First-principles data

Sn₃SiO₈ (space group P-4m2)
functional: LAK
remark: doubtful: it includes the strain energy of another functional's geometry
SiO₂–SnO₂ mixing energy (Fd-3m endmembers as reference): 27.14 meV/atom